First-principles data

InSiS3 in P-31m, +1% biaxial strain in the (0001) plane, other dimensions held
functional: HSE06+D3
theoretical E_g (direct): 2.933 eV
strain energy per atom: 2.099 meV per atom
mean in-plane normal stress in the tension-positive convention: 1.566 GPa

HgZn4Se2Te3 in R3m
functional: GW (G0W0 from r2SCAN)
theoretical E_g (direct): 0.666 eV